{"compound": "C₂H₄ on Ge(100)-(2×1) with each dimer atom capped by a single H", "system": "adsorbed as the whole molecule, 0.78 per square nanometre", "method": "r2SCAN+rVV10", "remark": "not checked against measurements; at best metastable, as a reacted form is lower in r2SCAN+rVV10", "adsorption energy (negative if bound) [eV]": -0.17}
{"compound": "SiH3N(CH3)2 adsorbed on Si-terminated MnP-type RhSi(011) (axes b < a < c) precovered with 3.8 PF3 per nm²", "system": "1.58 nm² of surface per periodic cell", "method": "optB88-vdW//rev-vdW-DF2", "remark": "the same calculation in rev-vdW-DF2 missed its lab check on clean surfaces; the layer rearranges into a higher form than its reference, and a lower one may exist; an adsorbed state may be short-lived; it may split as it lands", "adsorption energy (negative if bound) [eV]": -0.90, "change in adsorption energy from the clean surface (positive if weaker) [eV]": 0.80}
{"compound": "Al(CH₃)₂Cl on Al-precovered (17.2 nm⁻²), Al-terminated Al₃Ta(110)", "system": "1.4 nm² of surface per periodic cell", "method": "rev-vdW-DF2", "remark": "this method missed its lab check on clean surfaces", "adsorption energy (negative if bound) [eV]": -0.92, "change in adsorption energy from the clean surface (positive if weaker) [eV]": 0.59}
{"compound": "Si₃H₈* on Si-terminated IrSi(011) (b < a < c) at a preadsorbed F coverage of 5.1 nm⁻²", "system": "1.57 nm² of surface per periodic cell", "method": "r2SCAN+rVV10//rev-vdW-DF2", "remark": "the same calculation in rev-vdW-DF2 missed its lab check on clean surfaces; an adsorbed state may be short-lived; it may split as it lands", "adsorption energy (negative if bound) [eV]": -1.00}
{"compound": "HNEtMe adsorbed on Si(111), with one H on each top Si atom", "system": "adsorbed as the whole molecule, 0.87 per square nanometre", "method": "r2SCAN+rVV10", "remark": "not checked against measurements", "adsorption energy (negative if bound) [eV]": -0.27}
{"compound": "RuCp2 adsorbed on fluorinated monoclinic ZrO2(001), with 7.5 bridging F per nm²", "system": "adsorbed as the whole molecule, 0.93 per square nanometre", "method": "r2SCAN+rVV10", "remark": "not checked against measurements", "adsorption energy (negative if bound) [eV]": -0.76}
{"compound": "ring fragment cyclo[CH₂CH₂CH₂CH₂CH₂CH₂] on Si-terminated C49 TiSi₂(021), axes a < c < b", "method": "RPBE//rev-vdW-DF2", "remark": "the same calculation in rev-vdW-DF2 missed its lab check", "adsorption energy (negative if bound) [eV]": 0.24, "formation energy (against CH4(g) and H2(g)) [eV]": 4.96}
{"compound": "MoBr4 adsorbed on Si-terminated tetragonal MoSi2(112) precovered with 6.5 CH3 per nm²", "system": "1.24 nm² cell", "method": "rev-vdW-DF2", "remark": "this method missed its lab check on clean surfaces; the surface itself rearranges; the layer rearranges into a higher form than its reference, and a lower one may exist; an adsorbed state may be short-lived; the layer has a lower arrangement that the search missed; may include a further rebuilding of the surface", "adsorption energy (negative if bound) [eV]": -0.12}
{"compound": "HCN on the (111) surface of iridium precovered with 3.9 nitrogen atoms per nm²", "system": "1.03 nm² of surface per periodic cell", "method": "rev-vdW-DF2", "remark": "this method missed its lab check on clean surfaces", "adsorption energy (negative if bound) [eV]": -1.06, "change in adsorption energy from the clean surface (positive if weaker) [eV]": 0.36}
{"compound": "adsorbed F atom on the Si-terminated NbSi₂(101̄2) surface precovered with 5.2 Cl atoms/nm²", "system": "1.53 nm² of surface per periodic cell", "method": "rev-vdW-DF2", "remark": "this method missed its lab check on clean surfaces", "adsorption energy (negative if bound) [eV]": -5.26, "change in adsorption energy from the clean surface (positive if weaker) [eV]": -0.10}
{"compound": "Co2(CO)6(HC≡CtBu) adsorbed on the clean W(110) surface", "system": "adsorbed as the whole molecule, 0.67 per square nanometre", "method": "vdW-DF2", "remark": "the same calculation in r2SCAN+rVV10 missed its lab check; partly dissociated, with a bond stretched by over 18%", "adsorption energy (negative if bound) [eV]": -4.36}
{"compound": "SiHCl₃ on an unsupported h-BN monolayer", "system": "adsorbed as the whole molecule, 0.74 per square nanometre", "method": "RPBE-D3//r2SCAN+rVV10", "remark": "not checked against measurements", "adsorption energy (negative if bound) [eV]": -0.33}
{"compound": "SiCl₄ on Ru/Si-terminated RuSi(110) (CsCl type) with 14.4 Si/nm² precoverage", "system": "0.97 nm² of surface per periodic cell", "method": "optB88-vdW//rev-vdW-DF2", "remark": "the same calculation in rev-vdW-DF2 missed its lab check on clean surfaces", "adsorption energy (negative if bound) [eV]": -0.54, "change in adsorption energy from the clean surface (positive if weaker) [eV]": -0.03}
{"compound": "SiMe3(NMe2) adsorbed on fluorinated rutile SnO2(110), with 4.7 terminal F and 4.7 bridging F per nm²", "system": "adsorbed as the whole molecule, 0.78 per square nanometre", "method": "RPBE-D3//r2SCAN+rVV10", "remark": "not checked against measurements; the gap nearly closes, so it's sensitive to the cell and method; depends on the slab's thickness; at best metastable, as a reacted form is lower in r2SCAN+rVV10", "adsorption energy (negative if bound) [eV]": -1.44}
{"compound": "CH₃I on the Al-terminated (101̄1) surface of Ni₂Al₃", "method": "rev-vdW-DF2", "remark": "this method missed its lab check", "adsorption energy (negative if bound) [eV]": -0.67, "formation energy (against CH4(g), HI(g) and H2(g)) [eV]": -0.01}
{"compound": "SiH₂Cl₂ on fluorinated wurtzite ZnO(0001) (5.6 bridging F/nm²)", "system": "adsorbed as the whole molecule, 0.92 per square nanometre", "method": "HSE06-D3//r2SCAN+rVV10", "remark": "not checked against measurements; the slab has an unscreened polarization field; at best metastable, as a reacted form is lower in r2SCAN+rVV10; a bond of the surface opens", "adsorption energy (negative if bound) [eV]": -1.21}
{"compound": "HCOOH adsorbed on the (111) face of rhodium with an existing adlayer of 1.9 EtCp/nm²", "system": "1.57 nm² of surface per periodic cell", "method": "RPBE//rev-vdW-DF2", "remark": "the same calculation in rev-vdW-DF2 missed its lab check on clean surfaces", "adsorption energy (negative if bound) [eV]": 0.28}
{"compound": "AlMe2(OiPr) adsorbed on bare Cu2O(111)", "system": "coverage 0.81 per nm², intact", "method": "RPBE-D3//r2SCAN+rVV10", "remark": "not checked against measurements; counts from the monomer, though the vapour can be largely dimers; at best metastable, as a reacted form is lower in r2SCAN+rVV10", "adsorption energy (negative if bound) [eV]": -2.86}
{"compound": "CH4 adsorbed on bare Cu(110)", "system": "coverage 0.93 per nm², intact", "method": "r2SCAN+rVV10", "remark": "this method missed its lab check", "adsorption energy (negative if bound) [eV]": -0.19}
{"compound": "BCl3 adsorbed on bare amorphous HfO2", "system": "coverage 0.84 per nm², intact", "method": "ωB97M-V//r2SCAN+rVV10", "remark": "not checked against measurements; one small patch, and a learned potential made the glass; at best metastable, as a reacted form is lower in r2SCAN+rVV10", "adsorption energy (negative if bound) [eV]": -2.39}
{"compound": "MeCpH adsorbed on Hf/N-terminated HfN(100)", "system": "MeCpH: 1-methylcyclopentadiene", "method": "RPBE//rev-vdW-DF2", "remark": "the same calculation in rev-vdW-DF2 missed its lab check", "adsorption energy (negative if bound) [eV]": -0.41, "formation energy (against CH4(g) and H2(g)) [eV]": 6.72}
{"compound": "TiF₄ on Al-precovered (17.1 nm⁻²), Al-terminated Al₃Ti(110)", "system": "1.4 nm² of surface per periodic cell", "method": "RPBE//rev-vdW-DF2", "remark": "the same calculation in rev-vdW-DF2 missed its lab check on clean surfaces", "adsorption energy (negative if bound) [eV]": 0.07}
{"compound": "RuCp2 adsorbed on Ru(10-15) precovered with 8.9 CO per nm²", "system": "1.69 nm² of surface per periodic cell", "method": "rev-vdW-DF2", "remark": "this method missed its lab check on clean surfaces; an adsorbate's ring lies on the surface, and has nearly left its metal", "adsorption energy (negative if bound) [eV]": -1.83}
{"compound": "BCl3 adsorbed on AlN(10-10), with one NH2 on each top Al and one H on each top N", "system": "coverage 1.08 per nm², intact", "method": "HSE06-D3//r2SCAN+rVV10", "remark": "not checked against measurements", "adsorption energy (negative if bound) [eV]": -1.88}